Calculated properties

[r²SCAN+rVV10] Mn3Si2Te6 (space group P-31c): average Bader volume per Mn atom = 13.9 Å³, average Bader volume per Si atom = 16.7 Å³, average Bader volume per Te atom = 38.1 Å³
[DFT (r2SCAN)] YCoGa2 (space group Pnma): average Bader volume per Y atom = 15.5 Å³, average Bader volume per Co atom = 16.1 Å³, average Bader volume per Ga atom = 18.4 Å³
[DFT (r2SCAN)] Sc8CoNi2 (space group C2/m): average Bader volume per Sc atom = 13.9 Å³, average Bader volume per Co atom = 36.9 Å³, average Bader volume per Ni atom = 32.6 Å³
[DFT (r2SCAN)] Zr2NiPt9 (space group P4/mmm): average Bader volume per Zr atom = 11.3 Å³, average Bader volume per Ni atom = 10.4 Å³, average Bader volume per Pt atom = 17.2 Å³
[r²SCAN+rVV10] K3Np2ZrS6 (space group C2/m): average Bader volume per K atom = 20.5 Å³, average Bader volume per Np atom = 21.1 Å³, average Bader volume per Zr atom = 14.1 Å³, average Bader volume per S atom = 31.1 Å³
[r²SCAN+rVV10] ordered Cs1.5Rb0.5AgP (space group Pm): average Bader volume per Cs atom = 36.3 Å³, average Bader volume per Rb atom = 28.8 Å³, average Bader volume per Ag atom = 28.1 Å³, average Bader volume per P atom = 35.1 Å³
[DFT (r2SCAN)] BaLa3Ru (space group C2/m): average Bader volume per Ba atom = 42.0 Å³, average Bader volume per La atom = 40.2 Å³, average Bader volume per Ru atom = 34.1 Å³
[DFT (r2SCAN)] BaFeCoAs2 (space group I-4m2): average Bader volume per Ba atom = 26.2 Å³, average Bader volume per Fe atom = 12.8 Å³, average Bader volume per Co atom = 13.7 Å³, average Bader volume per As atom = 25.5 Å³
[r²SCAN+rVV10] In2MoO4(TeO3)2 (space group P21/c): average Bader volume per In atom = 11.7 Å³, average Bader volume per Mo atom = 9.9 Å³, average Bader volume per Te atom = 15.7 Å³, average Bader volume per O atom = 13.6 Å³
[DFT (r2SCAN)] Ru3Rh (space group Pmm2): average Bader volume per Ru atom = 13.5 Å³, average Bader volume per Rh atom = 13.7 Å³
[r²SCAN+rVV10] YbBiBr6 (space group R3): average Bader volume per Yb atom = 14.7 Å³, average Bader volume per Bi atom = 21.8 Å³, average Bader volume per Br atom = 38.6 Å³
[DFT (r2SCAN)] ScPtCu4 (space group F-43m): average Bader volume per Sc atom = 10.1 Å³, average Bader volume per Pt atom = 21.3 Å³, average Bader volume per Cu atom = 12.1 Å³